| Crystal | System | Method | Remark | Result |
|---|---|---|---|---|
| otherwise hydrogen-terminated Si(001) 2x1 surface | reaction SiH2Cl2(g) → SiHCl2* + H* (dissociative adsorption) at neighbouring atoms of two dimers in one row (bare Si and bare Si), surface supercell of 2.36 nm² | transition-state theory on r²SCAN+rVV10 | this method missed its lab check on barriers; a barrierless path may exist | log10 of the rate in s⁻¹ per unoccupied site for gas-phase reactant at 1 Torr crossing the barrier at 400 °C 3.5; log10 of the rate in s⁻¹ per unoccupied site for gas-phase reactant at 1 Torr crossing the barrier at 600 °C 3.3; log10 of the rate in s⁻¹ per unoccupied site for gas-phase reactant at 1 Torr crossing the barrier at 800 °C 3.1; log10 of the rate in s⁻¹ per unoccupied site for gas-phase reactant at 1 Torr crossing the barrier at 1000 °C 3.1; lg(k/s⁻¹), adsorbed state → TS, at 400 °C 11.9; lg(k/s⁻¹), adsorbed state → TS, at 600 °C 12.0 |
| amorphous SiO2 with a surface OH density of 4.1 nm⁻² | etch step (*O)3SiF + CF4(g) → (*O)2SiF2 + *OCF3 (CF4 breaking the Si-O back bond), Si site with initial bond lengths Si-F 1.56 Å and Si-O 1.61, 1.62, 1.63 Å, breaking the 1.63 Å bond, 1.45 nm² cell | transition-state theory on HSE06-D3(BJ)//r²SCAN+rVV10 with a CCSD(T) cluster correction | r2SCAN+rVV10 missed its lab check on barriers; one patch of a glass that a learned potential made; one site of one small amorphous model; the surface is metastable, as it has a lower form | log10 of the forward rate per vacant site (s⁻¹) from the gas at a reactant partial pressure of 1 Torr and 25 °C -46.2; log10 of the forward rate per vacant site (s⁻¹) from the gas at a reactant partial pressure of 1 Torr and 250 °C -25.4; log10 of the forward rate per vacant site (s⁻¹) from the gas at a reactant partial pressure of 1 Torr and 600 °C -14.1; log₁₀[k(25 °C)/s⁻¹] for reaction from the adsorbed complex -44.1; log₁₀[k(250 °C)/s⁻¹] for reaction from the adsorbed complex -20.1; log₁₀[k(600 °C)/s⁻¹] for reaction from the adsorbed complex -7.3 |